{"compound": "Mg2ScSn", "space_group": "P4/mmm", "method": "LDA", "frequency of the lowest Γ-point optical mode (negative values denote imaginary frequencies) [cm⁻¹]": 151.3}